Calculated properties

We ran HSE06@PBE on ZrGeO₄ (Cmmm) and found that its calculated lowest direct bandgap is 3.334 eV.
We ran HSE03 on SrPbZr2O6 (I-42m) (+1.5% biaxial strain in the (001) plane) and found that its calculated lowest direct bandgap is 4.341 eV.
We ran PBE+U on Mg2YNbO6 (Cc) and found that its calculated lowest direct bandgap is 3.617 eV.
When orthorhombic BaCl₂ (Pnma) ((100) in-plane biaxial strain of +0.75%) is calculated with DFT-PBEsol, the calculated lowest direct bandgap is 4.919 eV.
We ran optB88-vdW on HfZr₃O₈ (Pmm2) (+3% (010) biaxial strain, out-of-plane dimension fixed) and found that its calculated lowest direct bandgap is 4.133 eV.
When LaLuAl₂O₆ (I4̄2m) is calculated with hybrid DFT (HSE06), the calculated lowest direct bandgap is 5.396 eV.
When Sn₃Si₅ (C2/c) (-3.6% strain applied along the [100] axis) is calculated with PBE0@PBE, the calculated lowest direct bandgap is 1.406 eV.
We ran HSE06@PBE on GaAlN₂ (P3m1) ((101̄0) in-plane biaxial strain of +0.5%) and found that its calculated lowest direct bandgap is 3.829 eV.